According to PBE+D3, Al2AsSb in No. 160 has a CBM effective mass of 0.10 m_e.
According to PBE, SrPbTi2O6 in Pmm2 (at 4 GPa) (remark: doubtful) has a CBM effective mass of 0.70 m_e.
According to r2SCAN, LaYAl2O6 in No. 155 has a CBM effective mass of 1.27 m_e.
At the PBE level, Mg5ZnO6 in P-6m2 shows a CBM effective mass of 0.35 m_e.
At the PBEsol level, Rb2AgInCl6 double perovskite (-1% (001) biaxial strain) shows a CBM effective mass of 0.26 m_e.
According to PBEsol, Zn2SnSiO6 in R3 (+1.6% biaxial strain in the (0001) plane) has a CBM effective mass of 0.24 m_e.
According to optB86b-vdW, Pb2BiNbO6 in No. 38 (-1% (010) biaxial strain) has a CBM effective mass of 0.58 m_e.
According to LDA, CaPbTi2O6 in No. 25 (under 2.5 GPa pressure) (remark: doubtful) has a CBM effective mass of 0.83 m_e.
According to PBEsol, LaYSc2O6 in No. 155 has a CBM effective mass of 0.85 m_e.
According to PBE, TiSiO4 in No. 5 (remark: doubtful) has a CBM effective mass of 6.15 m_e.
At the LAK level, ZrO2 in P42/nmc (+1% uniaxial strain along [001]) shows a CBM effective mass of 0.88 m_e.
At the PBE level, InGaN2 in Pmn21 shows a CBM effective mass of 0.05 m_e.